DFT results

When CoNi2 (space group Fm-3m, No. 225) is calculated with r²SCAN, the calculated bandgap energy is 0.00 eV.